Computed values

[DFT-LDA] wurtzite ZnO with Cd on 8.33% of the cation sites, (0001) film at -2% biaxial strain, one quasi-random Zn44Cd4O48 cell (remark: not checked against measurements): vL along c at constant D = 6.75 km/s